Mg2Cu3In3 [P63/mcm] / r2SCAN meta-GGA / field gradient Vzz (Mg): -0.37 ×10²¹ V/m² / field gradient's asymmetry (Mg): 0.00 / quadrupole coupling size (Mg): 1.76 MHz / highest NQR line (Mg): 0.529 MHz / field gradient Vzz (Cu): 1.77 ×10²¹ V/m² / field gradient's asymmetry (Cu): 0.02
thallium lanthanum actinium selenide (Tl3La2AcSe6) [#12] / r2SCAN+rVV10 / field gradient Vzz (La): 3.24 ×10²¹ V/m² / field gradient's asymmetry (La): 0.09 / quadrupole coupling size (La): 16.1 MHz / highest NQR line (La): 3.46 MHz / field gradient Vzz (Ac): 10.6 ×10²¹ V/m² / field gradient's asymmetry (Ac): 0.13
CaCu3Mn2Ru2O12 [C2/m] / r2SCAN+U / field gradient Vzz (Ca): -0.48 ×10²¹ V/m² / field gradient's asymmetry (Ca): 0.00 / quadrupole coupling size (Ca): 0.478 MHz / highest NQR line (Ca): 0.102 MHz / field gradient Vzz (Mn): -2.72 ×10²¹ V/m² / field gradient's asymmetry (Mn): 0.67
CHKN4O [#14] / r2SCAN+rVV10 / field gradient Vzz (O): 13.1 ×10²¹ V/m² / field gradient's asymmetry (O): 0.74 / quadrupole coupling size (O): 8.10 MHz / highest NQR line (O): 2.24 MHz / field gradient Vzz (H): 2.11 ×10²¹ V/m² / field gradient's asymmetry (H): 0.26
Hf3Pd12Ag [P4/mmm] / r2SCAN meta-GGA / field gradient Vzz (Ag): 1.52 ×10²¹ V/m² / field gradient's asymmetry (Ag): 0.00
C2H9NO6P2 [#2] / r2SCAN+rVV10 / field gradient Vzz (N): 2.59 ×10²¹ V/m² / field gradient's asymmetry (N): 0.39 / quadrupole coupling size (N): 1.28 MHz / highest NQR line (N): 1.09 MHz
RhAuBi4 [P4/mmm] / r2SCAN+rVV10 / field gradient Vzz (Rh): -1.17 ×10²¹ V/m² / field gradient's asymmetry (Rh): 0.00 / field gradient Vzz (Bi): 22.1 ×10²¹ V/m² / field gradient's asymmetry (Bi): 0.70 / quadrupole coupling size (Bi): 225 MHz / highest NQR line (Bi): 36.0 MHz
europium zinc antimonide (EuZn2Sb2) [#164] / r2SCAN+rVV10 / field gradient Vzz (Eu): 1.05 ×10²¹ V/m² / field gradient's asymmetry (Eu): 0.00 / quadrupole coupling size (Eu): 23.0 MHz / highest NQR line (Eu): 6.91 MHz / field gradient Vzz (Zn): 0.68 ×10²¹ V/m² / field gradient's asymmetry (Zn): 0.00
rubidium sodium iridium chloride (RbNaIrCl6) [#149] / r2SCAN+rVV10 / field gradient Vzz (Rb): -2.85 ×10²¹ V/m² / field gradient's asymmetry (Rb): 0.00 / quadrupole coupling size (Rb): 9.21 MHz / highest NQR line (Rb): 4.61 MHz / field gradient Vzz (Na): 0.49 ×10²¹ V/m² / field gradient's asymmetry (Na): 0.01
intermetallic Sr2Ga2Al [#12] / r2SCAN meta-GGA / field gradient Vzz (Al): 1.82 ×10²¹ V/m² / field gradient's asymmetry (Al): 0.40 / quadrupole coupling size (Al): 6.47 MHz / highest NQR line (Al): 1.88 MHz
As1 Cl3 Sr2 Yb1 [#123] / r2SCAN+rVV10 / field gradient Vzz (Sr): -10.0 ×10²¹ V/m² / field gradient's asymmetry (Sr): 0.21 / quadrupole coupling size (Sr): 74.1 MHz / highest NQR line (Sr): 12.3 MHz / field gradient Vzz (As): 3.14 ×10²¹ V/m² / field gradient's asymmetry (As): 0.00
ytterbium mercury oxide (YbHgO2) [#166] / r2SCAN meta-GGA / field gradient Vzz (O): 7.93 ×10²¹ V/m² / field gradient's asymmetry (O): 0.01 / quadrupole coupling size (O): 4.91 MHz / highest NQR line (O): 1.47 MHz